DFT results

formula & space group & system & method & remark & result \\
\hline
tetragonal BaTiO$_3$ & - & Au$_{\mathrm{Ba}}$ center & DD-RSH-CAM & the perfect host is probably unstable at 0 K; this charge state isn't settled & shortest Au–O separation, defect charge +3 1.98 Å; off-centre displacement of the Au atom at charge +3 1.46 Å \\
hexagonal La2O3 & P-3m1 & Au on La's site & r2SCAN meta-GGA & - & shortest Au–O separation, defect charge 0 1.99 Å; off-centre displacement of the Au atom at charge 0 1.08 Å; shortest Au–O separation, defect charge -2 2.01 Å; off-centre displacement of the Au atom at charge -2 1.07 Å; shortest Au–O separation, defect charge -4 2.98 Å; off-centre displacement of the Au atom at charge -4 1.01 Å \\
B-Nb$_2$O$_5$ & C2/c & Au$_{\mathrm{Nb}}$ center & DD-RSH-CAM & - & shortest Au–O separation, defect charge -4 1.97 Å; off-centre displacement of the Au atom at charge -4 0.98 Å \\